Computed values

DFT-LDA predicts that N substituting for O (site 1 of 2) in MgBi2O6 in P42/mnm (1 in 24) (remark: doubtful: it includes the strain energy of another functional's geometry) has an energy of substitution of 4.16 eV.